Calculated properties

r2SCAN shifted to the HSE06 gap run on Ca2GeO4 (Fddd, no. 70) finished: optical absorption edge at 1 μm⁻¹ (direct transitions only) = 5.64 eV, theoretical offset of the absorption onset above the band gap = 0.24 eV, optical absorption edge at 10 μm⁻¹ (direct transitions only) = 6.49 eV, α_direct at λ = 589 nm = 0.00 per μm, limiting efficiency of a 0.5-micrometre-thick solar cell based on the direct absorption spectrum = 0.0 %